formula; space group; case; functional; remark; result
perovskite SrZrO3 supercell of 8 formula units with 1 Zr replaced by W and 1 Sr removed; -; lowest-energy configuration found, zero stress, space group P1, pseudocubic axes with a ≤ b ≤ c; PBEsol on r2SCAN+rVV10 geometries; not checked against measurements; "mean Born effective charge of W along a 8.29 e; mean Born effective charge of W along b 8.04 e; mean Born effective charge of W along c 7.95 e; mean Born effective charge of O along a -2.84 e; mean Born effective charge of O along b -2.81 e; mean Born effective charge of O along c -2.87 e"
layered hexagonal phase of AlN containing zinc at 8.33% and titanium at 8.33% of the cation sites, constrained to stay flat; -; +3% biaxial strain relative to the wurtzite phase's (0001) plane, one Al40Zn4Ti4N48 SQS cell; DFT (LDA); not checked against measurements; energy relative to the wurtzite film 129.0 meV per formula unit
elemental silicon; -; As–Se defect pair (As_Si–Se_Si), charge 0, spin 1/2, about C3v symmetry, nucleus: Si with 4 Si at 2.35 to 2.36 Å, 3.86 Å from the atom with the most spin, mean of 3 alike; DFT-HSE06; "probably depends on the cell's size; the isotropic part lacks core polarization"; "isotropic ²⁹Si hyperfine coupling a -16.3 MHz; axial ²⁹Si hyperfine coupling b (A∥ = a + 2b) -0.74 MHz"
a-InZnO (In:Zn = 1:2); -; "O atom (bonded to 2 In and 2 Zn; 3.08 Å from the defect) at an O vacancy (charge 0; the missing O was bonded to 4 Zn; nearest metals Zn at 1.6 Å, Zn at 1.7 Å, Zn at 1.8 Å, Zn at 2.4 Å and Zn at 3.4 Å)"; DFT-r2SCAN; "not checked against measurements; a learned potential made the glass; with the core hole its sign may differ"; "initial-state O 1s binding-energy shift (relative to its element's mean in the defect-free film) 0.12 eV; initial-state O 1s binding-energy shift (relative to the same atom without the defect) 0.03 eV"
gallium mononitride; -; Be–vacancy defect pair (Be_Ga–V_N), charge +1, spin 1/2, about C3v symmetry, nucleus: Ga with 4 N at 1.93 to 1.98 Å, 3.08 Å from the atom with the most spin, mean of 6 alike; r2SCAN on HSE06 geometries; "this charge is never the stable one; rough, as it's sensitive to the k-mesh; the isotropic part lacks core polarization; in a test radical the isotropic part was over 25% off the all-electron value"; "isotropic ⁶⁹Ga hyperfine coupling a 27.8 MHz; axial ⁶⁹Ga hyperfine coupling b (A∥ = a + 2b) 1.56 MHz"
InAlP2 (P-4m2) with C on 12.5% of the In sites (1.4×10²¹ cm⁻³); -; ordered alloy, periodic array of neutral dopants, at the undoped r2SCAN lattice, site symmetry m, no spin-orbit coupling; HSE06 on r2SCAN geometries; not checked against measurements; computed band gap of the undoped host 2.265 eV
chlorinated α-Al2O3(0001) slab with a terminal Cl density of 5.1 nm⁻² and a bridging OH density of 5.1 nm⁻²; -; "Zn atom (in C2H5Zn; bonded to C, and to 2 O of the surface) of the adsorbed product of the step O-H* + ZnEt2 → O-ZnEt* + C2H6, adsorbed at a surface density of 0.73 × 10¹⁴ per cm²"; r2SCAN ΔSCF on r2SCAN+rVV10 geometries; "not checked against measurements; the product may have lower forms"; "core-level Zn 2p3/2 binding-energy shift (relative to Zn bonded to 2 C in gaseous ZnEt2) 0.52 eV; initial-state part of the Zn 2p3/2 shift (relative to Zn bonded to 2 C in gaseous ZnEt2) 1.44 eV; final-state (screening) part of the Zn 2p3/2 shift (relative to Zn bonded to 2 C in gaseous ZnEt2) -0.92 eV"
a-InGaZnO (In:Ga:Zn = 3:1:1); -; "O atom (of a hydroxyl; neighbours In at 2.27 Å (which has 5 O), In at 2.28 Å (5 O), In at 2.29 Å (6 O); H at 0.967 Å; 0.97 Å from the defect) at interstitial H (charge +1; as a hydroxyl; nearest metals In at 2.5 Å, Ga at 2.6 Å, In at 2.7 Å, In at 2.7 Å and In at 2.7 Å)"; DFT-r2SCAN; "not checked against measurements; a learned potential made the glass; without the cell's charged background, about 0.2 eV higher per unit of positive charge; with the core hole its sign may differ"; "initial-state O 1s binding-energy shift (relative to its element's mean in the defect-free film) 1.11 eV; initial-state O 1s binding-energy shift (relative to the same atom without the defect) 1.85 eV"
cubic iridium; Fm-3m; cleavage fracture on a (111) plane decorated with Si_Ir substitutional defects, Si areal density 3.91 nm⁻², i.e. 1 per 4 in-plane primitive cells, uncharged cell, interlayer spacing 2.22 Å at the cut; PBEsol on rescaled r2SCAN geometries; the same calculation in r2SCAN missed its lab check; "change in the relaxed work of separation per Si atom (its segregation energy from the crystal to the new surface, negative if it embrittles) -0.63 eV; relative change in the relaxed work of separation (from the pure crystal's) -7.5 %"
Y-substituted Pbca HfO2 (antipolar orthorhombic), Y/(all cations) = 12.5%, compensating O vacancy site fraction = 3.12%; -; epitaxial constraint: polar phase (111), biaxial strain -2%, orientation of lowest energy for this phase, 1 SQS, Hf28Y4O62; r2SCAN+rVV10; -; "effective coordination number of Y 6.8; mean bond length of Y 2.272 Å; effective coordination number of Hf 6.6; mean bond length of Hf 2.115 Å; effective coordination number of O 3.4; mean bond length of O 2.127 Å"
cubic molybdenum; Im-3m; pair of substitutional copper (replacing molybdenum) and interstitial nitrogen atoms, 1.92 Å pair in a 108-site cell, 4 host atoms common to both first shells, N–Mo coordination number 5; DFT-r2SCAN; "not checked against measurements; the interaction reaches far, so further shells and periodic images may matter"; binding energy (positive if they attract) 0.806 eV
Mn substituting for Ti at the (131) twin boundary in C54 TiSi2; -; 1.37 solute atoms per nm², with a the shortest axis and c the longest; PBEsol + Landauer transport; "the same calculation in r2SCAN missed its lab check on pure metals' clean boundaries; what a magnetic solute adds depends strongly on the functional; the functionals differ on the solute's moment; may not be converged; its magnetic state is unsure"; "specific resistance added to the clean boundary's 0.020 fΩ m²; specific resistance 1.94 fΩ m²; mean electron reflection probability 54.8 %; Landauer conductance per area 0.2820 ×10¹⁵ S/m²"